Compound	Case	Method	Remark	Surface stress along the 5.06 Å cell edge (tensile positive) [N/m]	Surface stress in the in-plane direction orthogonal to the 5.06 Å edge of the surface cell (positive values tensile) [N/m]
free-standing (101) slab of polar orthorhombic (Pca21) ZrO2 with 6 cation layers	polar axis ∥ c, H2O adsorbed on both sides (3 per side per 37 Å² cell), the positive side losing 1 H⁺ per cell to the negative side	r2SCAN+rVV10	not checked against measurements	0.71	1.00